[DFT (r2SCAN)] Li4RhH5 [I4/m]: density = 2.84 g/cm³, cohesive energy = 2.80 eV/atom, states at Fermi level = 0.142 per eV per atom; vs observed: Li4RhH5 (orthorhombic, Cmcm): density 2.895 g/cm³ (single crystal, X-ray density from unit cell, single-crystal X-ray diffraction)
[r2SCAN+rVV10] BiRe₂O₆ [C2/c, monoclinic]: density = 10.38 g/cm³, energy above competing phases = -14 meV/atom, cohesive energy = 5.62 eV/atom, states at Fermi level = 0.25 per eV per atom
[DFT (r2SCAN)] MoNi₂₀Zn₂B₆ [Imm2, orthorhombic]: density = 8.54 g/cm³, energy above competing phases = 31 meV/atom, cohesive energy = 5.01 eV/atom, states at Fermi level = 0.69 per eV per atom
[r2SCAN+rVV10] monoclinic thallium gallium sulfide: density = 5.71 g/cm³, energy above competing phases = -50 meV/atom, cohesive energy = 3.65 eV/atom; vs observed: density 5.72 g/cm³ (single crystal, 293 K)
[r2SCAN+rVV10] Ba3BiI3 [I4132]: density = 4.79 g/cm³, energy above competing phases = 20 meV/atom, cohesive energy = 3.72 eV/atom
[r2SCAN+rVV10] Cs₂K₂Ba₅O₇ [P3̄m1, trigonal]: density = 5.10 g/cm³, energy above competing phases = 27 meV/atom, cohesive energy = 4.35 eV/atom
[DFT (r2SCAN)] CaNi₄B₄ [P4₂/n, tetragonal]: density = 5.66 g/cm³, energy above competing phases = 50 meV/atom, cohesive energy = 5.38 eV/atom, states at Fermi level = 0.45 per eV per atom
[DFT (r2SCAN)] boron suboxide [R3̄m, rhombohedral]: density = 2.62 g/cm³, energy above competing phases = -41 meV/atom, cohesive energy = 6.47 eV/atom; vs observed: density 2.64 g/cm³ (B4C type, powder)
[DFT (r2SCAN)] LaAc₂V₂N₆ [P4/nmm, tetragonal]: density = 8.04 g/cm³, energy above competing phases = 2 meV/atom, cohesive energy = 5.91 eV/atom, states at Fermi level = 0.22 per eV per atom
[DFT (r2SCAN)] LaLu₃Cr₆O₂₄ [P1̄, triclinic]: density = 3.62 g/cm³, energy above competing phases = 11 meV/atom, cohesive energy = 5.57 eV/atom
[r2SCAN+rVV10] MgSnP2 [I-42d]: density = 3.43 g/cm³, cohesive energy = 3.50 eV/atom
[DFT (r2SCAN)] CrV₂O₄ [I4₁/amd, tetragonal]: density = 4.96 g/cm³, energy above competing phases = 101 meV/atom, cohesive energy = 5.83 eV/atom, states at Fermi level = 0.38 per eV per atom
[DFT (r2SCAN)] Ta₂W₂C₃ [I4/mmm, tetragonal]: density = 15.41 g/cm³, energy above competing phases = 108 meV/atom, cohesive energy = 8.15 eV/atom, states at Fermi level = 0.32 per eV per atom
[DFT (r2SCAN)] Cr₂CoB₂ [Immm, orthorhombic]: density = 6.96 g/cm³, energy above competing phases = 71 meV/atom, cohesive energy = 5.08 eV/atom, states at Fermi level = 0.83 per eV per atom
[DFT (r2SCAN)] LuV₃₁C₃₁H [C2/m, monoclinic]: density = 6.10 g/cm³, energy above competing phases = 87 meV/atom, cohesive energy = 6.58 eV/atom, states at Fermi level = 0.51 per eV per atom
[r2SCAN+rVV10] Ba₂La₄O₃N₃ [P3̄m1, trigonal]: density = 6.75 g/cm³, cohesive energy = 5.99 eV/atom, states at Fermi level = 0.175 per eV per atom
[DFT (r2SCAN)] ordered KNa₀.₅Li₀.₅Mo₃Se₄ [P1̄, triclinic]: density = 5.41 g/cm³, cohesive energy = 4.12 eV/atom
[r2SCAN+U+rVV10] rubidium trimolybdate [Pnma, orthorhombic]: density = 4.50 g/cm³, energy above competing phases = 1 meV/atom
[HSEsol] Cu₁₆CdZn₇Si₇PoTe₃₂ [Cm, monoclinic]: density = 5.92 g/cm³, energy above competing phases = 24 meV/atom
[r2SCAN+rVV10] Ca3MgCdSb2Te2 [R3m]: density = 4.65 g/cm³, energy above competing phases = 2 meV/atom, cohesive energy = 3.52 eV/atom
[r2SCAN+rVV10] spinel cadmium thioaluminate: density = 3.62 g/cm³, energy above competing phases = -26 meV/atom, cohesive energy = 4.16 eV/atom; vs observed: density 3.65 g/cm³ (spinel, phase made at high pressure)
[r2SCAN+U] Ba16Cu7Hf2Te7O48 [P4/mmm]: density = 7.05 g/cm³
[DFT-LDA] Pd₇In [Fm3̄m, cubic]: density = 12.21 g/cm³, energy above competing phases = 9 meV/atom, states at Fermi level = 1.35 per eV per atom
[DFT (r2SCAN)] La₈Sc₈SbAsSe₂₀Br₂ [P1, triclinic]: density = 5.35 g/cm³, energy above competing phases = 49 meV/atom, cohesive energy = 5.13 eV/atom
[DFT (r2SCAN)] Pd₅Se₄ [P2₁/c, monoclinic]: density = 8.27 g/cm³, energy above competing phases = 32 meV/atom, states at Fermi level = 0.40 per eV per atom
[DFT (r2SCAN)] ordered K₀.₅Na₀.₅BaB₆Se [C222₁, orthorhombic]: density = 3.83 g/cm³, energy above competing phases = 29 meV/atom, cohesive energy = 5.39 eV/atom
[DFT (r2SCAN)] Sr₂Pb₂Ti₃O₁₀ [Fmm2, orthorhombic]: density = 6.70 g/cm³, energy above competing phases = 33 meV/atom, cohesive energy = 5.93 eV/atom
[DFT (r2SCAN)] Li₈OS₃ [I4/mmm, tetragonal]: density = 1.74 g/cm³, energy above competing phases = 81 meV/atom, cohesive energy = 3.57 eV/atom
[r2SCAN+rVV10] ordered CaAg₂Sn₁.₅Ge₀.₅Cl₈ [P1, triclinic]: density = 3.62 g/cm³, energy above competing phases = 62 meV/atom, cohesive energy = 3.35 eV/atom
[r2SCAN+rVV10] ordered Mg₀.₂₅Zn₀.₇₅Te₀.₂₅S₀.₇₅ [P3m1, trigonal]: density = 4.14 g/cm³, cohesive energy = 3.30 eV/atom
[HSEsol] BaMg₁₆Zn₁₅Te₃₂ [P1, triclinic]: density = 4.66 g/cm³, energy above competing phases = 40 meV/atom
[DFT (PBEsol)] LiTl₈YCu₆F₂₄ [Pm3̄, cubic]: density = 7.42 g/cm³